First-principles data

At the r2SCAN-L level, Ta4SiC2 (Cmcm) shows a mean density of states in a window of roughly ±0.4 eV centred on E$_{F}$ of 0.366 states/eV per atom.
According to DFT-LDA, the (11$\bar{2}$0) surface plane of CaNiSi$_{2}$ (No. 194) (3.8 Å film) has a mean density of states in a window of roughly ±0.2 eV centred on E$_{F}$ of 0.765 states/eV per atom.
According to DFT (PBEsol), substitutional Co on the Al site in gamma titanium aluminide (1 in 16) has a mean density of states in a window of roughly ±0.4 eV centred on E$_{F}$ of 0.904 states/eV per atom, a near-E$_{F}$ spin polarization of 0.53 %, a net spin magnetisation per cell of 0.629 Bohr magnetons and a maximum site-projected spin moment of 0.489 Bohr magnetons.
According to r2SCAN meta-GGA, the (100) surface plane of Ta$_{4}$Pt (No. 87) (3.5 Å film) has an E$_{vac}$ − E$_{F}$ of 3.70 eV.
At the DFT-LDA level, neutral N at an interstitial site in Sc$_{8}$SnSb$_{5}$ (No. 82) (28-atom cell, from the pure elements) (remark: doubtful: it includes the strain energy of another functional's geometry) shows an E$_{f}$ of -1.33 eV.
At the DFT (PBEsol) level, the (11$\bar{2}$0) surface plane of CdInAsS (No. 160) (8.5 Å film) shows an electron affinity of 4.13 eV.
At the DFT (PBEsol) level, the (010) surface plane of HfIrAl$_{2}$ (No. 63) (19.1 Å film) shows a surface formation energy of 1.98 J/m2.
At the r2SCAN meta-GGA level, a neutral In vacancy in SrCaPd4In2 (P-6m2) (32-atom cell) shows a mean density of states in a window of roughly ±0.4 eV centred on E$_{F}$ of 0.417 states/eV per atom.
At the HISS level, a film with its surfaces parallel to the (110) planes of PdAuIn$_{2}$ (about 12 Å thick, with Ag for the outermost In) shows a mean density of states in a window of roughly ±0.2 eV centred on E$_{F}$ of 0.232 states/eV per atom.
At the DFT (PBEsol) level, Hg$_{4}$Se$_{3}$S (No. 8) shows an average distance from Se to its 4 nearest neighbors of 2.650 Å and an average distance from S to its 4 nearest neighbors of 2.567 Å.
At the PET-OMat-S (machine-learned potential) level, substitutional Se on the S site (site 2 of 4) in Mg$_{3}$Zn$_{3}$S$_{4}$Te$_{2}$ (No. 156) (1 in 12) shows a substitutional energy of 0.07 eV.
At the DFT (PBEsol) level, a neutral vacant Al site in trititanium aluminide (Ti$_{3}$Al) (No. 139) (36-atom cell, Ti-rich) shows an E$_{f}$ of 2.30 eV.